Calculated properties

crystal  case  method  remark  polarization estimated from nominal ionic charges [μC cm⁻²]
rutile cell of 8 TiO2 formula units with substitution of 1 Al for Ti and 1 Cl for O  energetically most favorable arrangement found, stress-free monoclinic cell (Cm), referred to ideal rutile axes with a ≤ b  r2SCAN+rVV10  not checked against measurements; the cell is polar, so this may be a frozen ferroelectric's response; undoped rutile TiO2 comes out much too soft; includes local shifts around the defects  23.8
perovskite BaZrO3:Ca (1 Ca_Ba per 8 f.u.)  stress-free, space group Pm, pseudocubic axes a ≤ b ≤ c  DFT-LDA  not checked against measurements; the cell is polar, so this may be a frozen ferroelectric's response; includes local shifts around the defects  10.0
perovskite SrTiO3 with 1 Ba for Sr in 4 formula units  (001) film clamped to the lattice of LaNiO3, space group Cmm2, pseudocubic axes a ≤ b  r2SCAN+rVV10  not checked against measurements; for one orientation of the dopants; the cell is polar, so this may be a frozen ferroelectric's response; omits the quantum motion that keeps real SrTiO3 non-polar; includes local shifts around the defects  27.4
rutile cell of 8 TiO2 formula units in which germanium replaces 1 of the titanium atoms  Cm phase, epitaxially strained in the (110) plane to match IrO2, ideal rutile parent axes ordered a ≤ b  r2SCAN+rVV10  not checked against measurements; for one orientation of the dopants; the cell is polar, so this may be a frozen ferroelectric's response; undoped rutile TiO2 comes out much too soft; includes local shifts around the defects  27.6
perovskite KNbO3  (001) film at +3% biaxial strain, space group Amm2, pseudocubic axes a ≤ b  r2SCAN+rVV10  not checked against measurements; the cell is polar, so this may be a frozen ferroelectric's response  35.5
perovskite BaTiO3:Hf (5 Hf_Ti per 8 f.u.)  single SQS cell, stress σ = 0, SG Pm, pseudocubic setting with a ≤ b ≤ c  DFT-LDA  not checked against measurements; the cell is polar, so this may be a frozen ferroelectric's response; includes local shifts around the defects  9.2
perovskite SrTiO3 with 1 Ti replaced by Nb and 1 O by N in a supercell of 4 formula units  stress-free P4 cell, most stable ordering found, pseudocubic frame with a ≤ b ≤ c  r2SCAN+rVV10  not checked against measurements; functionals disagree on whether it's polar; the cell is polar, so this may be a frozen ferroelectric's response; omits the quantum motion that keeps real SrTiO3 non-polar; includes local shifts around the defects  20.6
perovskite-structured BaTiO3  Amm2 phase, (001) film biaxially strained by +1%, pseudocubic setting with a ≤ b  DFT-LDA  not checked against measurements; the cell is polar, so this may be a frozen ferroelectric's response  20.9
perovskite SrTiO3 with 4 Hf for Ti in 8 formula units  one quasi-random cell, stress-free, space group Cc, pseudocubic axes a ≤ b ≤ c  DFT-LDA  not checked against measurements; the cell is polar, so this may be a frozen ferroelectric's response; its symmetry isn't settled; omits the quantum motion that keeps real SrTiO3 non-polar; includes local shifts around the defects  9.8
rutile TiO2 with 1 Ca_Ti and 1 V_O per 12-f.u. cell  lowest-energy configuration found, zero stress, space group Pm, axes of the ideal rutile cell with a ≤ b  r2SCAN+rVV10  not checked against measurements; the rutile cell is partly reconstructed; the rutile cell can't hold a distortion that may lower it; functionals disagree on whether it's polar; the cell is polar, so this may be a frozen ferroelectric's response; undoped rutile TiO2 comes out much too soft; includes local shifts around the defects  15.9
perovskite PbTiO3  (001) film at 0% biaxial strain, space group Amm2, pseudocubic axes a ≤ b  r2SCAN+rVV10  not checked against measurements; the cell is polar, so this may be a frozen ferroelectric's response  44.8
perovskite BaZrO3  (001) film at +3% biaxial strain, space group Ima2, pseudocubic axes a ≤ b  GGA-PBEsol  not checked against measurements; functionals disagree on how polar it is; the cell is polar, so this may be a frozen ferroelectric's response  10.8
perovskite SrTiO3  (110) film clamped to the lattice of BaSnO3, space group Cc, pseudocubic axes a ≤ b  r2SCAN+rVV10  not checked against measurements; the cell is polar, so this may be a frozen ferroelectric's response; omits the quantum motion that keeps real SrTiO3 non-polar  39.0
periodic stack of TiO2 and SnO2 (100) layers sharing one rutile lattice  layers alternately 2 and 2 cation planes thick, stress-free, space group Pc, axes in the ideal rutile setting  DFT-LDA  not checked against measurements; the cell is polar, so this may be a frozen ferroelectric's response; undoped rutile TiO2 comes out much too soft  12.8
perovskite-structured SrTiO3  (001) film at +1% biaxial strain, space group Ima2, pseudocubic axes a ≤ b  r2SCAN+rVV10  not checked against measurements; the cell is polar, so this may be a frozen ferroelectric's response; omits the quantum motion that keeps real SrTiO3 non-polar  17.2
rutile cell of 8 TiO2 formula units with substitution of 1 V for Ti and 1 N for O  energetically most favorable arrangement found, stress-free monoclinic cell (Cm), referred to ideal rutile axes with a ≤ b  GGA-PBEsol  not checked against measurements; the cell is polar, so this may be a frozen ferroelectric's response; undoped rutile TiO2 comes out much too soft; includes local shifts around the defects  22.2